{"compound": "chlorinated α-Al2O3(0001), with 5.1 terminal Cl and 5.1 bridging OH per nm²", "system": "recoil ejection of AlCl from the surface, kick along the outward normal to the group fragment of 1 Al and 1 Cl as a whole, which has 3 Al-O bonds to the surface and whose Al lies 2.09 Å below the highest atom, 1.37 nm² cell at 0 K, one trajectory after a recoil of 20.64 eV", "method": "r²SCAN molecular dynamics", "force pulling the fragment of 1 Al and 1 Cl back (at 65.26 fs) [eV/Å]": 0.29}